DFT results

[harmonic transition-state theory on rev-vdW-DF2] dissociation of adsorbed SiH2OC(CH3)(CHC(CH3)(O)) into acac* and SiH2* on Mo(110), acac: acetylacetonate (remark: this method missed its lab check on barriers): log10 of the forward rate constant in s⁻¹ (200 °C) = 12.6, log10 of the forward rate constant in s⁻¹ (300 °C) = 12.7, log10 of the forward rate constant in s⁻¹ (400 °C) = 12.8, log10 of the backward rate constant in s⁻¹ (300 °C, per site at unit coverages) = 6.2
[harmonic transition-state theory on RPBE//rev-vdW-DF2] the reaction Zn(C2H5)* → Zn* + C2H5* on Rh(111): log10 of the forward rate constant in s⁻¹ (200 °C) = 3.3, log10 of the forward rate constant in s⁻¹ (300 °C) = 4.8, log10 of the forward rate constant in s⁻¹ (400 °C) = 5.9, log10 of the backward rate constant in s⁻¹ (300 °C, per site at unit coverages) = 8.2
[harmonic transition-state theory on r2SCAN+rVV10//rev-vdW-DF2] dissociation of adsorbed HCl into Cl* and H* on Ir(111) at a Cl precoverage of 6.8 nm⁻², lateral cell area: 1.03 nm² (remark: the same calculation in rev-vdW-DF2 missed its lab check on clean surfaces' barriers; an adsorbed state may be short-lived): log10 of the forward rate constant in s⁻¹ (200 °C) = 12.5, log10 of the forward rate constant in s⁻¹ (300 °C) = 12.4, log10 of the forward rate constant in s⁻¹ (400 °C) = 12.4
[harmonic transition-state theory on r2SCAN+rVV10//rev-vdW-DF2] reaction Ni(dmap)* → Ni(CH3N(CH2)CH2CH(CH3)O)* + H* on Ni-terminated δ-Ni2Si(100) (axes b < a < c), dmap: 1-dimethylamino-2-propoxide (remark: the same calculation in rev-vdW-DF2 missed its lab check on barriers; the barrier may be too low, as DFT didn't follow the whole path): log10 of the forward rate constant in s⁻¹ (200 °C) = 3.6, log10 of the forward rate constant in s⁻¹ (300 °C) = 5.3, log10 of the forward rate constant in s⁻¹ (400 °C) = 6.5, log10 of the backward rate constant in s⁻¹ (300 °C, per site at unit coverages) = 8.0
[harmonic transition-state theory on rev-vdW-DF2] SiCl3(a) → SiCl2(a) + Cl(a) on the Si-terminated (111) face of TiSi2, Strukturbericht C54 (remark: this method missed its lab check on barriers): log10 of the forward rate constant in s⁻¹ (200 °C) = 10.7, log10 of the forward rate constant in s⁻¹ (300 °C) = 11.1, log10 of the forward rate constant in s⁻¹ (400 °C) = 11.3, log10 of the backward rate constant in s⁻¹ (300 °C, per site at unit coverages) = 11.4
[harmonic transition-state theory on r2SCAN+rVV10//rev-vdW-DF2] the reaction NiF2* → NiF* + F* on Ni/Si-terminated NiSi(111) (remark: the same calculation in rev-vdW-DF2 missed its lab check on barriers; the saddle has no imaginary mode on a rigid slab; the surface itself rearranges; the barrier may be too low, as DFT didn't follow the whole path): log10 of the forward rate constant in s⁻¹ (200 °C) = 10.6, log10 of the forward rate constant in s⁻¹ (300 °C) = 10.9, log10 of the forward rate constant in s⁻¹ (400 °C) = 11.2
[harmonic transition-state theory on r2SCAN+rVV10//rev-vdW-DF2] CH2OH(a) → CHOH(a) + H(a) on Al3Sc(111)-Al/Sc (remark: the same calculation in rev-vdW-DF2 missed its lab check on barriers): log10 of the forward rate constant in s⁻¹ (200 °C) = 1.0, log10 of the forward rate constant in s⁻¹ (300 °C) = 3.1, log10 of the forward rate constant in s⁻¹ (400 °C) = 4.6, log10 of the backward rate constant in s⁻¹ (300 °C, per site at unit coverages) = 0.9
[harmonic transition-state theory on optB88-vdW//rev-vdW-DF2] Ti(N(CH3)2)2Cl2* + AlH2* → Ti(N(CH3)2)2Cl* + AlH2Cl* on the Al-terminated γ-TiAl(110) surface (remark: the same calculation in rev-vdW-DF2 missed its lab check on barriers): log10 of the forward rate constant in s⁻¹ (200 °C, per site at unit coverages) = 7.1, log10 of the forward rate constant in s⁻¹ (300 °C, per site at unit coverages) = 8.1, log10 of the forward rate constant in s⁻¹ (400 °C, per site at unit coverages) = 8.8
[harmonic transition-state theory on optB88-vdW//rev-vdW-DF2] reaction Ti(CH3CH(CH3)O)4(NH)* → Ti(CH3CH(CH3)OH)(CH3CH(CH3)O)3N* on N/Ti-terminated TiN(100) (remark: the same calculation in rev-vdW-DF2 missed its lab check on barriers): log10 of the forward rate constant in s⁻¹ (200 °C) = -1.9, log10 of the forward rate constant in s⁻¹ (300 °C) = 0.6, log10 of the forward rate constant in s⁻¹ (400 °C) = 2.4, log10 of the backward rate constant in s⁻¹ (300 °C) = 11.9
[harmonic transition-state theory on r2SCAN+rVV10//rev-vdW-DF2] SiBrCl* dissociation to SiBr* + Cl* over Si-terminated HfSi(210) (lattice constants b < c < a) (remark: the same calculation in rev-vdW-DF2 missed its lab check on barriers): log10 of the forward rate constant in s⁻¹ (200 °C) = 11.0, log10 of the forward rate constant in s⁻¹ (300 °C) = 11.3, log10 of the forward rate constant in s⁻¹ (400 °C) = 11.5, log10 of the backward rate constant in s⁻¹ (300 °C, per site at unit coverages) = 8.6
[harmonic transition-state theory on rev-vdW-DF2] N₂H₄(a) + Cl(a) → NH₂NH(a) + HCl(a) on an ε-TaN(10-11) slab terminated by N atoms (remark: this method missed its lab check on barriers; probably too high; only an estimate, as no saddle converged; a reactant or product has no intact minimum): log10 of the forward rate constant in s⁻¹ (200 °C, per site at unit coverages) = -3.5, log10 of the forward rate constant in s⁻¹ (300 °C, per site at unit coverages) = -0.2, log10 of the forward rate constant in s⁻¹ (400 °C, per site at unit coverages) = 2.2
[harmonic transition-state theory on r2SCAN+rVV10//rev-vdW-DF2] the reaction Ru(tmm)(CO)3* → Ru(CO)3* + tmm* on Ru(0001) precovered with 10.1 H per nm², 1.59 nm² cell, tmm: trimethylenemethane (remark: the same calculation in rev-vdW-DF2 missed its lab check on clean surfaces' barriers; an adsorbed state may be short-lived; the search may have missed a lower arrangement of the layer; DFT didn't follow the whole path; may be too fast, as any rise to the separated fragments isn't counted): log10 of the forward rate constant in s⁻¹ (200 °C) = 8.7, log10 of the forward rate constant in s⁻¹ (300 °C) = 9.4, log10 of the forward rate constant in s⁻¹ (400 °C) = 9.9
[harmonic transition-state theory on optB88-vdW//rev-vdW-DF2] the reaction CH3CHCHCH* → CH3CCHCH* + H* on Si-terminated PtSi(011) (axes b < a < c) (remark: the same calculation in rev-vdW-DF2 missed its lab check on barriers; the barrier may be too low, as DFT didn't follow the whole path): log10 of the forward rate constant in s⁻¹ (200 °C) = -0.6, log10 of the forward rate constant in s⁻¹ (300 °C) = 1.7, log10 of the forward rate constant in s⁻¹ (400 °C) = 3.4, log10 of the backward rate constant in s⁻¹ (300 °C, per site at unit coverages) = 2.4
[harmonic transition-state theory on r2SCAN+rVV10//rev-vdW-DF2] splitting of SiF3N(CH3)2* into N(CH3)2* and SiF3* on the TaSi2(10-12) surface with silicon as the outermost layer (remark: the same calculation in rev-vdW-DF2 missed its lab check on barriers): log10 of the forward rate constant in s⁻¹ (200 °C) = 8.2, log10 of the forward rate constant in s⁻¹ (300 °C) = 8.8, log10 of the forward rate constant in s⁻¹ (400 °C) = 9.2, log10 of the backward rate constant in s⁻¹ (300 °C, per site at unit coverages) = 3.2, log10 of the reaction probability per collision from the gas (300 °C) = -3.5
[harmonic transition-state theory on RPBE//rev-vdW-DF2] HI* → H* + I* on Al/Co-terminated CoAl(110) (remark: the saddle is mainly another motion than the bond's breaking): log10 of the forward rate constant in s⁻¹ (200 °C) = 11.8, log10 of the forward rate constant in s⁻¹ (300 °C) = 11.9, log10 of the forward rate constant in s⁻¹ (400 °C) = 12.0, log10 of the backward rate constant in s⁻¹ (300 °C, per site at unit coverages) = -6.2, log10 of the reaction probability per collision from the gas (300 °C) = -2.1
[harmonic transition-state theory on r2SCAN+rVV10//rev-vdW-DF2] the reaction MoH2Cp2* → MoHCp2* + H* on Si-terminated tetragonal MoSi2(112) (remark: the same calculation in rev-vdW-DF2 missed its lab check on barriers): log10 of the forward rate constant in s⁻¹ (200 °C) = 9.2, log10 of the forward rate constant in s⁻¹ (300 °C) = 9.9, log10 of the forward rate constant in s⁻¹ (400 °C) = 10.3, log10 of the backward rate constant in s⁻¹ (300 °C, per site at unit coverages) = 0.5, log10 of the reaction probability per collision from the gas (300 °C) = 0.0
[harmonic transition-state theory on optB88-vdW//rev-vdW-DF2] loss of one O atom from adsorbed CF₃C(O)CC(O)CF(O)O to the Cu(111) surface, leaving CF₃C(O)CC(O)CFO* and O* (remark: the same calculation in rev-vdW-DF2 missed its lab check on barriers): log10 of the forward rate constant in s⁻¹ (200 °C) = 9.8, log10 of the forward rate constant in s⁻¹ (300 °C) = 10.4, log10 of the forward rate constant in s⁻¹ (400 °C) = 10.8, log10 of the backward rate constant in s⁻¹ (300 °C, per site at unit coverages) = 6.8
[harmonic transition-state theory on r2SCAN+rVV10//rev-vdW-DF2] reaction Ni(Me-amd)* + O* → Ni(CH3NC(CH3)NCH2)* + OH* on Ni(111), Me-amd: N,N'-dimethylacetamidinate (remark: the same calculation in rev-vdW-DF2 missed its lab check on barriers): log10 of the forward rate constant in s⁻¹ (200 °C, per site at unit coverages) = 1.8, log10 of the forward rate constant in s⁻¹ (300 °C, per site at unit coverages) = 3.7, log10 of the forward rate constant in s⁻¹ (400 °C, per site at unit coverages) = 5.1, log10 of the backward rate constant in s⁻¹ (300 °C, per site at unit coverages) = 1.9
[harmonic transition-state theory on RPBE//rev-vdW-DF2] H-loss step CH2CH* → C2H2* + H* on the ScSi(010) slab (Sc/Si-terminated, bulk cell edges c < a < b): log10 of the forward rate constant in s⁻¹ (200 °C) = -1.5, log10 of the forward rate constant in s⁻¹ (300 °C) = 0.8, log10 of the forward rate constant in s⁻¹ (400 °C) = 2.5
[harmonic transition-state theory on RPBE//rev-vdW-DF2] the reaction COH* → OH* + C* on Mo/N-terminated β-Mo2N(001): log10 of the forward rate constant in s⁻¹ (200 °C) = 12.2, log10 of the forward rate constant in s⁻¹ (300 °C) = 12.4, log10 of the forward rate constant in s⁻¹ (400 °C) = 12.4, log10 of the backward rate constant in s⁻¹ (300 °C, per site at unit coverages) = 0.9
[harmonic transition-state theory on RPBE//rev-vdW-DF2] the reaction Al(CH3CH(CH2)CH3)2(Cp)* → Al(CH3CH(CH2)CH3)2* + (Cp)* on Al-terminated RuAl(100) (remark: no saddle, and the path may rise further; the reactant is unbound in this method, so this means little): log10 of the forward rate constant in s⁻¹ (200 °C) = 12.0, log10 of the forward rate constant in s⁻¹ (300 °C) = 12.1, log10 of the forward rate constant in s⁻¹ (400 °C) = 12.1
[harmonic transition-state theory on RPBE//rev-vdW-DF2] Al(CH3CH(CH2)CH3)Cl* decomposition to AlCl* and CH3CH(CH2)CH3* on the Al termination of Al3Ta(110) (remark: no saddle, and the path may rise further): log10 of the forward rate constant in s⁻¹ (200 °C) = 5.4, log10 of the forward rate constant in s⁻¹ (300 °C) = 6.6, log10 of the forward rate constant in s⁻¹ (400 °C) = 7.5, log10 of the backward rate constant in s⁻¹ (300 °C, per site at unit coverages) = 11.5
[harmonic transition-state theory on optB88-vdW//rev-vdW-DF2] the reaction Al(N(CH3)2)Cl2* → AlCl2* + N(CH3)2* on Al-terminated θ-CuAl2(001) (remark: the same calculation in rev-vdW-DF2 missed its lab check on barriers): log10 of the forward rate constant in s⁻¹ (200 °C) = 3.4, log10 of the forward rate constant in s⁻¹ (300 °C) = 5.2, log10 of the forward rate constant in s⁻¹ (400 °C) = 6.5, log10 of the backward rate constant in s⁻¹ (300 °C, per site at unit coverages) = 8.5, log10 of the reaction probability per collision from the gas (300 °C) = 0.0
[harmonic transition-state theory on rev-vdW-DF2] conversion of the SiCl2OC(CH3)(CHC(CH3)(O)) adsorbate to acetylacetonate and SiCl2 adspecies at the Si-terminated (111) face of CoSi2, acac: acetylacetonate (remark: this method missed its lab check on barriers): log10 of the forward rate constant in s⁻¹ (200 °C) = 7.9, log10 of the forward rate constant in s⁻¹ (300 °C) = 9.1, log10 of the forward rate constant in s⁻¹ (400 °C) = 10.0, log10 of the backward rate constant in s⁻¹ (300 °C, per site at unit coverages) = 11.4
[harmonic transition-state theory on r2SCAN+rVV10//rev-vdW-DF2] Mo–H bond scission of MoH* to Mo* + H* over the Si termination of Mo5Si3(110) (remark: the same calculation in rev-vdW-DF2 missed its lab check on barriers; the saddle has no imaginary mode on a rigid slab; DFT didn't follow the whole path): log10 of the forward rate constant in s⁻¹ (200 °C) = 12.1, log10 of the forward rate constant in s⁻¹ (300 °C) = 12.3, log10 of the forward rate constant in s⁻¹ (400 °C) = 12.5
[harmonic transition-state theory on rev-vdW-DF2] the reaction BHF* → BF* + H* on Pt(111) (remark: this method missed its lab check on barriers; the saddle is mainly another motion than the bond's breaking): log10 of the forward rate constant in s⁻¹ (200 °C) = 11.7, log10 of the forward rate constant in s⁻¹ (300 °C) = 11.8, log10 of the forward rate constant in s⁻¹ (400 °C) = 11.9, log10 of the backward rate constant in s⁻¹ (300 °C, per site at unit coverages) = -0.3
[harmonic transition-state theory on optB88-vdW//rev-vdW-DF2] the reaction AlF2I* → AlFI* + F* on Al-terminated Al3Ti(110) (remark: the same calculation in rev-vdW-DF2 missed its lab check on barriers): log10 of the forward rate constant in s⁻¹ (200 °C) = 6.3, log10 of the forward rate constant in s⁻¹ (300 °C) = 7.5, log10 of the forward rate constant in s⁻¹ (400 °C) = 8.4, log10 of the backward rate constant in s⁻¹ (300 °C, per site at unit coverages) = 11.5, log10 of the reaction probability per collision from the gas (300 °C) = 0.0